First-principles data

Compound; Space group; Functional; Result
HfFe4Ir; #216; DFT (r2SCAN); "imaginary part of the interband dielectric function at 3 eV 16; imaginary part of the interband dielectric function at 5 eV 11"
Ti2Co3Pt3; Pmmm; DFT (r2SCAN); "imaginary part of the interband dielectric function at 0.5 eV 17; imaginary part of the interband dielectric function at 0.75 eV 15; imaginary part of the interband dielectric function at 1 eV 18; imaginary part of the interband dielectric function at 1.25 eV 23; imaginary part of the interband dielectric function at 1.5 eV 41; imaginary part of the interband dielectric function at 2 eV 52"